{"formula": "Pd", "sg": "Fm-3m", "case": "slip by 1/6[11-2] on (111), beside an intrinsic fault, as in twinning", "xc": "r2SCAN", "remark": "not checked against measurements", "unstable stacking fault energy γ_usf relative to the perfect crystal, relaxed only along the fault normal [mJ/m²]": 294, "fractional slip displacement at the energy maximum, relaxed only along the plane normal": 0.5, "ideal shear strength (atoms relaxed only normal to the slip plane) [GPa]": 2.75, "generalized stacking fault energy (GSFE) at the end of the slip path, referenced to the perfect crystal, relaxed only normal to the fault plane [mJ/m²]": 157}
{"formula": "BeO (beryllia)", "sg": "#186", "case": "γ-line for a rigid shift of 1/3[-12-10] on the (10-10) plane, between atomic planes 1.55 Å apart", "xc": "PBEsol on r²SCAN geometries", "remark": "not checked against measurements", "γ_usf, relaxed parallel as well as perpendicular to the slip plane [mJ/m²]": 2432}